Computed values

1. NbPt in Pmma: r2SCAN meta-GGA density of states at the Fermi level with spin-orbit coupling 0.55 per eV per atom
2. Ba12Pt2Bi5 in C2/m: r2SCAN+rVV10 density of states at the Fermi level with spin-orbit coupling 0.20 per eV per atom
3. FeWN2 in P6_3/mmc: r2SCAN meta-GGA density of states at the Fermi level with spin-orbit coupling 0.18 per eV per atom
4. Ti6ZnSb in Pm-3: r2SCAN meta-GGA density of states at the Fermi level with spin-orbit coupling 0.94 per eV per atom
5. Mn2FeSn3 in Cmmm: r2SCAN meta-GGA density of states at the Fermi level with spin-orbit coupling 0.38 per eV per atom
6. Bi3Sb in R3m: r2SCAN+rVV10 density of states at the Fermi level with spin-orbit coupling 0.04 per eV per atom
7. Ba8SbP4 in C2/m: r2SCAN+rVV10 density of states at the Fermi level with spin-orbit coupling 0.17 per eV per atom
8. iron platinum in Pmma: r2SCAN meta-GGA density of states at the Fermi level with spin-orbit coupling 0.53 per eV per atom
9. Ba2IrO6 in P6_3mc: r2SCAN meta-GGA density of states at the Fermi level with spin-orbit coupling 0.47 per eV per atom
10. Ag2IrBr4F2 in C2/m: r2SCAN+rVV10 density of states at the Fermi level with spin-orbit coupling 0.13 per eV per atom
11. BiAsSe in C2/m: r2SCAN+rVV10 density of states at the Fermi level with spin-orbit coupling 0.017 per eV per atom